DFT (PBE) predicts that CoNiAs$_{2}$ (P$\bar{3}$m1, no. 164) has a density of states N(E) averaged over approximately E$_{F}$ ± 0.2 eV of 0.687 states/eV per atom and a Fermi-surface average of v$_{F}$ of 4.438 10⁵ m/s.

DFT (PBEsol) predicts that tetragonal LaC2 (I4/mmm) has a density of states N(E) averaged over approximately E$_{F}$ ± 0.2 eV of 0.332 states/eV per atom and a Fermi-surface average of v$_{F}$ of 7.453 10⁵ m/s.